Computed values

At the HSE06 level, a neutral missing S atom (VS) in Al$_2$GeS in I-42d (S-rich) shows a formation energy of 4.21 eV.

At the r2SCAN level, a neutral Pt vacancy in Pt3Cd7 in I4/mmm (Pt-rich) shows a formation energy of 0.92 eV.

According to r2SCAN, a neutral missing N atom (VN) in AlB$_{12}$C$_6$N$_{10}$ in Amm2 (N-rich) has a formation energy of 7.08 eV.

At the r2SCAN level, a neutral missing N atom (VN) in Zn$_3$Si$_8$N$_{10}$ in P2$_1$/m (N-rich) shows a formation energy of 3.43 eV.